DFT results

Calculations on Eu2Pt in Fm-3m with SevenNet-l3i5 (machine-learned potential) (remark: without LO-TO splitting) yield an ω_max(Γ) of 100 cm⁻¹.
With PET-OMat-S (machine-learned potential), we obtain for Hf3Co3GeSi2 in P-6 a frequency of the lowest Γ-point optical mode (negative values denote imaginary frequencies) of 72.10 cm⁻¹.
With r2SCAN meta-GGA, we obtain for Hf3N6Sc2Y in C2/m, no. 12 a shortest N–neighbor distance in the first coordination shell of 2.199 Å and a maximum first-shell N–neighbour separation r_max of 2.365 Å.
With r2SCAN+D3(BJ), we obtain for C4H10N4O2 in P21/c, no. 14 ([010], [001] shear strain component = +5.4%) a computed VBM–CBM gap of 4.63 eV.
Calculations on BRu6ScTi in I-4m2, no. 119 with DFT-LDA yield an electronic DOS in a window of about ±0.4 eV centered on the Fermi energy of 1.226 states/eV per atom.
Calculations on CaLiP in P63/mmc, no. 194 with DD-RSH-CAM yield a computed minimum vertical band gap of 2.435 eV.
Calculations on Rb2AgTlF6 in C2/m with M08-SO yield a computed minimum vertical band gap of 5.946 eV.
Calculations on Ag7AuCa2P4 in Pm, no. 6 (under biaxial strain of -1.2% in the (001) plane) with HSE06 hybrid DFT yield an electronic DOS in a window of about ±0.4 eV centered on the Fermi energy of 0.107 states/eV per atom.
Calculations on Ir2LiSc4 in R-3m, no. 166 with MACE-MPA-0 (machine-learned potential) yield a G_Hill of 32.09 GPa, a VRH Young's modulus of 86.75 GPa, an elastic stiffness constant C11 of 140.0 GPa, an elastic stiffness constant C12 of 78.96 GPa, an elastic stiffness constant C13 of 77.89 GPa and an elastic stiffness constant C33 of 128.6 GPa.
Calculations on C2CuU in P4/nmm, no. 129 with r2SCAN meta-GGA (remark: doubtful) yield a formation energy from the elements of -0.10 eV/atom.
Calculations on TiMoP2 in P63/mmc with r2SCAN meta-GGA yield a compression modulus of 180 GPa.
With MS-PBEl, we obtain for C48H26N20 in P-1, no. 2 (at 3 GPa) (remark: doubtful: the gap is so narrow that the bands may be crossed or inverted) a computed minimum vertical band gap of 0.163 eV.
With revPBE0, we obtain for Al2Cu2HgS5 in Cc, no. 9 a computed VBM–CBM gap of 2.14 eV.
Calculations on Zr3Ga3Al2 in Pmmm (-0.75% biaxial strain in the (100) plane) with r2SCAN-L yield an electronic DOS in a window of about ±0.2 eV centered on the Fermi energy of 0.485 states/eV per atom, an E(ε) − E(0) of 1.859 meV per atom and a mean in-plane normal stress in the tension-positive convention of -1.405 GPa.
Calculations on Al6AsNP4 in P3m1, no. 156 with GW (G₀W₀@HSE06) yield a computed VBM–CBM gap of 1.50 eV.
Calculations on ZrV2WN2 in P4mm with PBEsol+DMFT yield a largest persistent d-electron local moment in the paramagnet of 0.348 μB, a highest instantaneous on-site magnetic moment of the d electrons of 1.890 μB and a quasiparticle mass renormalization of 1.248.
With SevenNet-0 (machine-learned potential), we obtain for BaMnSb in P4/nmm, no. 129 (remark: not the ground state) a volume of 30.5 Å³/atom.
With HSE06 hybrid DFT, we obtain for CaGaIrO6Sr in Cm, no. 8 a largest atomic spin magnetic moment of 1.231 μB.
With MACE-MPA-0 (machine-learned potential), we obtain for Bi2La2SSc4 in Cm, no. 8 a frequency of the lowest Γ-point optical mode (negative values denote imaginary frequencies) of 46.43 cm⁻¹.
With DFT (PBEsol), we obtain for ErSiTi in P4/nmm, no. 129 (under biaxial strain of +2.4% in the (110) plane) (remark: doubtful: the cells may be in different spin or electronic states, so their differences needn't come from the stated change) a net spin moment of 0.93 Bohr magnetons per atom.
Calculations on Ge2SeSn2Te3 in I4/mmm, no. 139 with PET-OMAD-S (machine-learned potential) yield a frequency of the lowest Γ-point optical mode (negative values denote imaginary frequencies) of -91.55 cm⁻¹.
With WC, we obtain for Ag2AlCuSc4 in R-3m, no. 166 an electronic DOS in a window of about ±0.2 eV centered on the Fermi energy of 0.870 states/eV per atom.
Calculations on La2AlInO6 in R-3 with SevenNet-0 (machine-learned potential) (remark: without LO-TO splitting) yield an ω_max(Γ) of 668 cm⁻¹.
Calculations on B2 InPd (under biaxial strain of -3% in the (111) plane) with PET-OMAD-S (machine-learned potential) yield a volume of 16.7 Å³/atom.